Simulation summary

RPBE+D4 predicts that C diffusion in Rh (bulk) (remark: the same calculation in r2SCAN missed its lab check) has a C interstitial migration energy barrier of 1.83 eV. r2SCAN meta-GGA gives diffusive transport of carbon along the Cu(111)/TiN(111) coincidence interface (TiN terminated by Ti) (4:3 heterointerface supercell, azimuthal angle 30°, misfit strain of -2.4% and -2.4% accommodated in TiN) (remark: this method missed its lab check; an idealized interface) an E_m(C_i) along [-101] of 0.97 eV and an E_m(C_i) along [1-21] of 0.97 eV. RPBE gives volume diffusion of C in BCC Ta (remark: the same calculation in r2SCAN missed its lab check) a C interstitial migration energy barrier of 1.52 eV.